Formula & Space group & Case & Method & Remark & Result \\
\hline
HfZrO4 & P21 & Ge on Hf's site, an ordered alloy & HSE06 hybrid DFT & - & distance from the Ge atom to its nearest neighbour, O (charge +2) 1.82 Å; displacement of the Ge atom from the lattice site (charge +2) 0.38 Å; distance from the Ge atom to its nearest neighbour, O (charge 0) 1.86 Å; displacement of the Ge atom from the lattice site (charge 0) 0.25 Å; distance from the Ge atom to its nearest neighbour, O (charge -2) 1.95 Å; displacement of the Ge atom from the lattice site (charge -2) 0.28 Å \\
rutile tin dioxide & P4$_{2}$/mnm & germanium substituting for tin & r2SCAN meta-GGA & - & distance from the Ge atom to its nearest neighbour, O (charge +1) 1.87 Å; displacement of the Ge atom from the lattice site (charge +1) 0.11 Å \\
ferroelectric lithium niobate & R3c & germanium substituting for niobium & r2SCAN meta-GGA & this charge state isn't settled & distance from the Ge atom to its nearest neighbour, O (charge -3) 1.99 Å; displacement of the Ge atom from the lattice site (charge -3) 0.01 Å \\